Simulation summary

- Ru(acac)3* ⟶ Ru(acac)2* + acac* over Ru(0001) at a precoverage of 5.7 CO nm⁻², 1.59 nm² cell, acac: acetylacetonate: harmonic transition-state theory on rev-vdW-DF2 (remark: this method missed its lab check on clean surfaces' barriers; the path may rise further; any barrier to entering the layer is left out; only an estimate, as no saddle converged; may be too fast, as any rise to the separated fragments isn't counted) log10(reaction probability per collision from the gas) at 300 °C, site blocking by the layer ignored 0.0